Computed values

1. baddeleyite (zirconia), F–Y complex (F_O–Y_Zr), charge +1, spin 1/2, on the O site with 3 Zr at a mean 2.09 Å, about C1 symmetry, nucleus: F with 2 Zr at 2.13 to 2.29 Å and 1 Y at 2.23 Å, part of the defect, 2.82 Å from the atom with the most spin: PBEsol on HSE06 geometries (remark: in a test radical the isotropic part was over 25% off the all-electron value) isotropic ¹⁹F hyperfine coupling constant 2.52 MHz, axial component b of the fluorine-19 hyperfine interaction (A∥ = a_iso + 2b) 6.27 MHz